With r2SCAN+rVV10, we obtain for PdTeIBr (space group #2) a V_zz at the Te nucleus of 51.9 ×10²¹ V/m², an EFG asymmetry parameter η at the Te site of 0.35, a V_zz at the I nucleus of -24.7 ×10²¹ V/m², an EFG asymmetry parameter η at the I site of 0.48, a magnitude of C_Q(I) of 411 MHz and a highest NQR transition frequency for I of 118 MHz.
Calculations on Sc4AlSnN (space group #63) with r²SCAN yield a V_zz at the Al nucleus of -0.36 ×10²¹ V/m², an EFG asymmetry parameter η at the Al site of 0.04, a magnitude of C_Q(Al) of 1.28 MHz, a highest NQR transition frequency for Al of 0.385 MHz, a V_zz at the Sn nucleus of -3.94 ×10²¹ V/m² and an EFG asymmetry parameter η at the Sn site of 0.08.